Simulation summary

Within r2SCAN+rVV10, Ba2TiO4 (space group P21/c) is found to have a formation energy of -3.34 eV/atom. When Ba2TiO4 (P21/c) is measured, the formation enthalpy is -2243 kJ/mol, or -3.3211 eV/atom (298 K).
The (30-1) surface of LuHf2ZrN5 (space group Cm) was studied in r2SCAN, where its surface energy equals 1.39 J/m2.
Al1 La4 N5 (space group Cmc21) was studied in r2SCAN+rVV10, where its volume equals 17.2 Å³/atom.
Mg1 Pt2 Sc1 (space group Fm-3m) was studied in r2SCAN, where its bulk modulus equals 140 GPa.